First-principles data

Calculations on H2 adsorbed on non-crystalline Ta2O5 with 4.7 OH groups per square nanometre and Mo(=NtBu)2(NMe2) grafted onto O by dimethylamine elimination between Mo(=NtBu)2(NMe2)2 and a surface O-H group (surface cell area 1.27 nm²) with r²SCAN+rVV10 (remark: one patch of a glass that a learned potential made; the reference surface relaxed to a lower form; the slab has a lower form) yield a shortest distance from the molecule's H to the surface's Mo of 3.35 Å and a net Bader charge of the adsorbed molecule of -0.01 e.
With transition-state theory on rev-vdW-DF2//r²SCAN+rVV10, we obtain for TiBr4 adsorbed on pristine TiN(100) (1.16 nm² supercell, gas pressure 10 Pa) (remark: not checked against measurements) a log10 of the equilibrium fractional coverage by the intact molecule, ignoring reactions (250 °C) of 0.0.
Calculations on the reaction O-H* + Ir(MeCp)(chd) → O-Ir(chd)* + MeCpH (Ir(MeCp)(chd) = (1,3-cyclohexadiene)(methylcyclopentadienyl)iridium) at a full inhibitor layer of (dimethylamino)trimethylsilane (bound by SiMe3(NMe2) + H* → SiC3H9* + C2H7N; 2.8 per nm²) on amorphous SiO2 with 4.1 OH/nm² (surface cell area 1.45 nm²) with optB88-vdW//r²SCAN+rVV10 (remark: not checked against measurements; from a constrained structure, not a true saddle; one patch of a glass that a learned potential made; the slab has a lower form) yield a transition-state energy (relative to the separated reactants) of 3.08 eV, an activation barrier (from the adsorbed state) of 3.92 eV and a shift of the transition-state energy by the inhibitor (inhibited less uninhibited surface, each at its best site) of 2.71 eV.
Calculations on the reaction Ru(EtCp)* + H2 → RuH(EtCp)* + H* (with that H on an atom that held the fragment) on β-Si3N4(0001) with 6.0 OH and 6.0 NH per nm², carrying the product of O-H* + Ru(EtCp)(dmpd) → O-Ru(EtCp)* + Hdmpd (surface cell area 1.50 nm²) with rev-vdW-DF2//r²SCAN+rVV10 (remark: not checked against measurements; the reference surface relaxed to a lower form; the slab has a lower form) yield a transition-state energy (relative to the separated reactants) of 0.76 eV and a reaction energy (from the separated reactants to the adsorbed products) of 0.14 eV.